Compound  Symmetry  lab value  Functional  Theoretical density [g/cm^3]  Decomposition energy ΔEd (compound minus competing phases) [meV atom⁻¹]
cubic K2SiF6  Fm-3m  density = 2.66 g/cm³ (cubic)  vdW-DF-cx  2.74  -73